Computed values

formula	case	functional	remark	result
Fm-3m Al(100) on Fm-3m CoO(100)	-	r²SCAN+rVV10 with HSE06 band edges	this method failed a lab check: a barrier's change between two metals on one substrate	Schottky barrier to the conduction band 2.07 eV; Schottky barrier to the valence band 1.54 eV
NiSi$_{0.5}$Ge$_{0.5}$(010) contact on Si$_{0.5}$Ge$_{0.5}$(001) with As at the Ge or Si site of the interface	1.62×10¹⁴ per cm²	HSE	a nearly equal site gives another shift; an idealized interface; the same calculation in r2SCAN failed its lab check	Φ$_{Bn}$ 0.54 eV; Schottky barrier height to p-type material, φ$_{Bp}$ 0.38 eV
Ta(110) coating on YTaO$_4$(010) (M′-fergusonite type)	-	r²SCAN+rVV10 with HSE06 band edges	-	Schottky barrier to the conduction band 1.20 eV
Li$_3$P(0001) with a Ni(111) overlayer	-	r²SCAN+rVV10 with HSE06 band edges	this method failed a lab check: a barrier's change between two metals on one substrate	Schottky barrier to the conduction band -0.15 eV; Schottky barrier to the valence band 1.44 eV
CdP$_2$(100) with a RuO$_2$(100) overlayer	-	r²SCAN+rVV10 with HSE06 band edges	this method failed a lab check: a barrier's change between two metals on one substrate	Schottky barrier to the conduction band 1.26 eV; Schottky barrier to the valence band 0.86 eV
cubic HfO$_2$(111) with a Zr$_3$AlN(001) overlayer	-	r²SCAN+rVV10 with HSE06 band edges	this method failed a lab check: a barrier's change between two metals on one substrate	Schottky barrier to the conduction band 0.87 eV; Schottky barrier to the valence band 4.56 eV
BeS(110) with a HfB$_2$(10$\bar{1}$1) overlayer	-	r²SCAN+rVV10 with HSE06 band edges	this method failed a lab check: a barrier's change between two metals on one substrate	Schottky barrier to the conduction band 1.41 eV; Schottky barrier to the valence band 2.67 eV
AgGaS$_2$(101) with a Fe(100) overlayer	-	r²SCAN+rVV10 with HSE06 band edges	this method failed a lab check: a barrier's change between two metals on one substrate	Schottky barrier to the conduction band 1.24 eV; Schottky barrier to the valence band 1.03 eV
Ca(111) coating on ZnO(10$\bar{1}$0) (wurtzite type)	-	r²SCAN+rVV10 with HSE06 band edges	-	Schottky barrier to the conduction band -0.71 eV
Ru(0001) coating on MgF$_2$(100) (rutile type)	-	r²SCAN+rVV10 with HSE06 band edges	-	Schottky barrier to the conduction band 3.23 eV
HfW$_2$ on SiGe(001)	-	r²SCAN with HSE06 band edges	this method failed its lab check	Schottky barrier to the conduction band 0.48 eV; Schottky barrier to the valence band 0.56 eV
amorphous AlHoO$_3$/ML MoSe$_2$	-	r²SCAN with hybrid band edges	a learned potential made the glass; this method failed its lab check; 4f levels left out	ΔE$_c$ (AlHoO$_3$ minus MoSe$_2$) 2.494 eV; ΔE$_v$ (barrier for holes from MoSe$_2$ into AlHoO$_3$) 2.077 eV